When Pt3Au in R-3m is calculated with r²SCAN+rVV10, the net magnetization is 0.00 μB per atom.
We ran DFT (r2SCAN) on potassium palladium selenide (K2Pd3Se4) in Fmmm, no. 69 and found that its V/N is 25.9 Å3/atom.
We ran DFT (r2SCAN) on potassium copper zinc sulfide (KCuZn2S3) in P4_2/mmc, no. 131 and found that its net magnetization is 0.00 μB per atom.
When RbSrBr3 in Pm-3m is calculated with r²SCAN+rVV10, the V/N is 41.0 Å3/atom.
When K2SeBr2Cl4 in I4/m, no. 87 is calculated with HSEsol, the heat of formation is -1.10 eV per atom.
When lead tantalum oxide (PbTaO4) in C2/c, no. 15 is calculated with r²SCAN+rVV10, the V/N is 13.3 Å3/atom.
We ran DFT (r2SCAN) on La2Y4Se9S2 in Pm (no spin) and found that its heat of formation is -1.97 eV per atom.
When Ba5PdPb4 in P-1 is calculated with DFT (r2SCAN), the V/N is 39.8 Å3/atom.